Calculated properties

compound & space group & system & theory & remark & result \\
\hline
Ti2S & P63/mmc & on the lattice of Zr2S & LDA & - & mean density of states in a window of roughly ±0.2 eV centred on E$_{F}$ 0.967 states/eV per atom \\
V4In3 & P6/mmm & - & r2SCAN & not the ground state; doubtful & mean density of states in a window of roughly ±0.2 eV centred on E$_{F}$ 1.045 states/eV per atom; Voigt–Reuss–Hill shear modulus 29.09 GPa; isotropic Young's modulus in the Voigt–Reuss–Hill (VRH) scheme 80.70 GPa; single-crystal elastic constant C11 144.3 GPa; single-crystal elastic constant C12 135.4 GPa; single-crystal elastic constant C13 67.13 GPa \\
TaW$_{3}$Mo$_{4}$ & Pmmm, #47 & - & AM05 & - & mean density of states in a window of roughly ±0.2 eV centred on E$_{F}$ 0.525 states/eV per atom \\
CaAu$_{2}$P$_{4}$ & I4/mmm, #139 & using the CaNi$_{2}$P$_{4}$ cell parameters & vdW-DF3-opt1 & - & mean density of states in a window of roughly ±0.2 eV centred on E$_{F}$ 0.530 states/eV per atom \\
V$_{2}$CN & P3m1, #156 & using the Ta$_{2}$CN cell parameters & TPSS & - & mean density of states in a window of roughly ±0.2 eV centred on E$_{F}$ 0.898 states/eV per atom; Fermi-surface average of v$_{F}$ 1.500 10⁵ m/s; spin polarization around the Fermi energy 73.38 %; maximum atom-resolved spin moment 1.807 μB \\
ZrMgSi & P$\bar{6}$m2, #187 & using the ZrZnSi cell parameters & HSE06 & - & mean density of states in a window of roughly ±0.2 eV centred on E$_{F}$ 0.136 states/eV per atom \\
YTi$_{5}$Al$_{4}$ & P4/mmm, #123 & - & r²SCAN+D3(BJ)-ATM & - & mean density of states in a window of roughly ±0.2 eV centred on E$_{F}$ 0.910 states/eV per atom \\
HfZrNbTe$_{6}$ & P3m1, #156 & - & r2SCAN & - & mean density of states in a window of roughly ±0.2 eV centred on E$_{F}$ 0.423 states/eV per atom \\